First-principles data

Si (silicon), complex formed by a substitutional selenium dopant and oxygen in an interstitial position, net spin 0 μB at charge +2 and 1 μB at charge +1
functional: hybrid DFT (HSE06)
total mass-weighted distortion ΔQ (+2/+1): 0.71 amu^½ Å
maximum atomic displacement between charge states +2 and +1: 0.05 angstrom

monoclinic hafnium oxide, substitutional rhenium on the hafnium site, net spin 2 μB at charge -1 and 3 μB at charge -2
functional: DFT (r2SCAN)
remark: one charge is never the lowest (negative U); the spin is unsure
total mass-weighted distortion ΔQ (-1/-2): 13.23 amu^½ Å
maximum atomic displacement between charge states -1 and -2: 0.90 angstrom

GaN (gallium nitride), nitrogen vacancy, net spin 1 μB at charge +2 and 0 μB at charge +1
functional: DFT (r2SCAN)
remark: one charge is never the lowest (negative U); one charge would lose its carrier to a band
total mass-weighted distortion ΔQ (+2/+1): 3.35 amu^½ Å
maximum atomic displacement between charge states +2 and +1: 0.21 angstrom

α-quartz silica (P3₂21), substitutional rhenium on the silicon site, net spin 4 μB at charge -1 and 3 μB at charge -2, in a metastable form at charge -1
functional: DFT (r2SCAN)
total mass-weighted distortion ΔQ (-1/-2): 10.81 amu^½ Å
maximum atomic displacement between charge states -1 and -2: 1.46 angstrom

beta-silicon nitride, substitutional niobium on the silicon site, net spin 0 μB at charge -3 and 1 μB at charge -4, in a metastable form at charge -3
functional: DD-r²SCAN
remark: one charge is never the lowest (negative U); an unsure charge correction
total mass-weighted distortion ΔQ (-3/-4): 1.59 amu^½ Å
maximum atomic displacement between charge states -3 and -4: 0.14 angstrom

β-silicon carbide, substitutional nickel on the silicon site, net spin 0 μB at charge +2 and 1 μB at charge +1
functional: HISS
total mass-weighted distortion ΔQ (+2/+1): 0.81 amu^½ Å
maximum atomic displacement between charge states +2 and +1: 0.09 angstrom

α-alumina, substitutional palladium on the aluminum site, net spin 2 μB at charge -1 and 1 μB at charge -2
functional: hybrid DFT (HSE06)
total mass-weighted distortion ΔQ (-1/-2): 2.74 amu^½ Å
maximum atomic displacement between charge states -1 and -2: 0.22 angstrom